crystal & space group & system & theory & remark & result \\
\hline
ordered Mg$_{0.2}$Cd$_{0.8}$S & I$\bar{4}$, No. 82 & sulfur vacancy (V$_\text{S}$), 2c position, (x, y, z) = (0, 0.5, 0.25) & DD-RSH-CAM & - & ε(+2/0) − E$_v$ 1.92 eV; E$_c$ − ε(+2/0) 1.33 eV \\
Na$_2$Ca$_3$Si$_6$O$_{16}$ & P$\bar{1}$, No. 2 & oxygen vacancy (V$_\text{O}$), on the 2i (0.28, 1.0, 0.98) site & r2SCAN with HSE06 band edges & further charges may be stable & ε(+2/0) − E$_v$ 3.03 eV; E$_c$ − ε(+2/0) 3.06 eV \\
Ca$_2$BiO$_2$(AsO$_4$) & Cmc2$_1$, No. 36 & silicon substitutional on arsenic (Si$_\text{As}$) & r2SCAN with HSE06 band edges & further charges may be stable & acceptor ionization energy (0/-1) 0.99 eV; E$_c$ − ε(0/-1) 3.54 eV \\
HfS$_3$ (hafnium trisulphide) & Cmcm, No. 63 & nitrogen substitutional on sulfur (N$_\text{S}$), Wyckoff site 8g, x = 0.2, y = 0.91, z = 0.25 & r2SCAN+rVV10 with HSE06 band edges & - & ε(+1/0) − E$_v$ 0.03 eV; donor ionization energy (+1/0) 1.76 eV; acceptor ionization energy (0/-1) 1.02 eV; E$_c$ − ε(0/-1) 0.77 eV \\